Calculated properties

Calculations on the (110) surface of InN (space group F-43m) (7.1 Å film) with PBE yield an ionization energy of 5.21 eV.
Calculations on the chalcopyrite CuInTe2 (110) surface (film thickness 4.5 Å) with PBE yield an ionization energy of 4.81 eV.
Calculations on a 2D form of SnSSe (space group C2/m) (2L) with PBE+D3(BJ) yield an ionization energy of 6.08 eV.
With vdW-DF-cx, we obtain for the (010) surface of Ga3NPAs (space group Cm) (5.5 Å film) an ionization energy of 5.23 eV.
With LDA, we obtain for a 2D form of Ga2Te2ClI (space group P2/m) (4L) an ionization energy of 5.80 eV.
Calculations on the MgZnO2 (110) surface (space group P4/mmm) (film thickness 4.2 Å) with HSE06@PBE yield an ionization energy of 5.92 eV.
Calculations on a 2D form of Mo4SeS3Te4 with PBE0@PBE (remark: doubtful) yield an ionization energy of 6.40 eV.
Calculations on a 2D form of WSSe (space group R3m) (3L) with LAK (remark: doubtful) yield an ionization energy of 3.73 eV.
With LDA, we obtain for the AlPS4 (100) surface (space group I-4) (film thickness 8.3 Å) an ionization energy of 6.58 eV.
Calculations on a sheet of SnSb2Te4 (space group R-3m) (2 layers) with PBE yield an ionization energy of 4.76 eV.
With r2SCAN+D3(BJ), we obtain for a 2D form of SiS2 (space group P42/nmc) (4L) an ionization energy of 5.85 eV.
With HSE06, we obtain for the InAlO3 (11-20) surface (space group R3c) (film thickness 5.2 Å) an ionization energy of 7.30 eV.
Calculations on the LiAlS2 (11-20) surface (space group R3m) (film thickness 11.3 Å) with vdW-DF-cx yield an ionization energy of 5.85 eV.
With PBE, we obtain for the Mo3TlTe3 (0001) surface (space group P63/m) (film thickness 9.2 Å) an ionization energy of 4.45 eV.
Calculations on the zinc-blende HgSe (110) surface (film thickness 6.6 Å) with HSE06 yield an ionization energy of 5.87 eV. Experimentally, HgSe (F-43m) has an ionisation energy of 5.8 eV (photoelectric threshold).
Calculations on a 2D form of SnHfO3 (space group R-3) (2L) with HSE06@PBE yield an ionization energy of 5.48 eV.